Simulation summary

BaZrN2, film with its surfaces parallel to the (100) planes, thickness t ≈ 10 Å by vdW-DF3-opt1 -> conduction band minimum below the vacuum level 1.77 eV
CaBi2S4, neutral missing S atom (6-fold site) in a sheet, supercell size: 28 atoms by r2SCAN+D3(BJ)-ATM (remark: doubtful) -> conduction band minimum below the vacuum level 5.10 eV